formula	symmetry	theory	bare plasma frequency ωpl [eV]	RMS Fermi velocity [×10⁵ m/s]	resistivity–mean free path product (ρλ) [×10⁻¹⁶ Ω m²]	minimum plasma energy ħω_p [eV]	plasma frequency along the direction where it is highest [eV]	figure of merit ρλ along the optimal transport axis [×10⁻¹⁶ Ω m²]
Pd6PtAg2	C2/m	r²SCAN	4.52	3.23	10.3	4.22	4.80	9.51
hexagonal Sn2Ga3NiSc3	P-62m	r²SCAN	3.51	3.87	17.0	3.02	3.73	15.5
Y2MnIr2	Immm	r²SCAN	2.87	3.14	20.8	2.59	3.05	18.6
orthorhombic AgPdBa3	Cmcm	r²SCAN	2.25	3.40	35.4	1.69	3.02	20.2